Computed values

[r2SCAN-D4//ωB97X-D3(BJ)] gas-phase dissociation TaO(OH)(OtBu)2 → TaO(OH)(OtBu) + OtBu (remark: not checked against measurements): bond dissociation energy D_0 = 5.04 eV
[PBEsol on HSE06 geometries] HfZrO4 in Pc, Y on Hf's site, polar orthorhombic phase, Hf and Zr in alternate (001) planes, charge 0, spin 1/2, about C1 symmetry, nucleus: Zr with 7 O at 2.03 to 2.29 Å, 2.29 Å from the atom with the most spin (remark: a lower, rearranged state exists; the defect's images may have set the spin's place): ⁹¹Zr nuclear quadrupole coupling constant (NQCC) = -33.5 MHz, spin-up minus spin-down electron count in the atom's Voronoi cell = -0.004 electrons
[r2SCAN on r2SCAN+rVV10 geometries] AlN(10-10) with one OH adsorbed at each top-layer Al site and one H at each top-layer N site, W atom (in F5W; bonded to 5 F, and to O of the surface) of the adsorbed product of the step O-H* + WF6 → O-WF5* + HF, adsorption density 1.08 nm⁻² (remark: the surface is metastable, as it has a lower form; the product may have lower forms; less sure, as electrons probably drifted into a level that the hole pulls down): atoms-in-molecules (AIM) charge on W with the core vacancy present and its charge counted = 3.21 e, adsorbate Bader electron gain in the core-hole state (overstates charge transfer) = 0.47
[r2SCAN with half a core hole] amorphous oxide of In and Zn in the atomic ratio 2:1, O atom (of a hydroxyl; neighbours Zn at 2.02 Å (which has 4 O), Zn at 2.13 Å (5 O), In at 2.24 Å (6 O); H at 0.982 Å; 0.98 Å from the defect) at interstitial H (charge +1; as a hydroxyl; nearest metals Zn at 2.3 Å, In at 2.6 Å, In at 2.6 Å, Zn at 2.6 Å and In at 2.9 Å), 1 eV smearing, energy calibration from the experimental ZnO peak position (remark: such values missed their lab check; a learned potential made the glass): E_onset (O K-edge, σ = 0.25 Mb) = 534.12 eV, centre of gravity of the oxygen K-edge X-ray absorption spectrum over 528–548 eV = 539.82 eV, location of the 1st of 3 maxima in the O K-edge absorption cross-section = 536.4 eV, O K-edge XAS peak position (peak 2 of 3) = 537.8 eV, hν at O K-edge XAS peak 3 of 3 = 540.4 eV